V4Ga2CN [P-3m1] by DFT (r2SCAN) -> volume-specific absorption cross-section σ_abs/V of a small sphere in H₂O (400–700 nm) 11 μm²/μm³, volume-specific absorption cross-section σ_abs/V of a small sphere in H₂O (700–1350 nm) 6.2 μm²/μm³
CoReB [Pnma] by DFT (r2SCAN) -> volume-specific absorption cross-section σ_abs/V of a small sphere in H₂O (400–700 nm) 10 μm²/μm³, volume-specific absorption cross-section σ_abs/V of a small sphere in H₂O (700–1350 nm) 2.7 μm²/μm³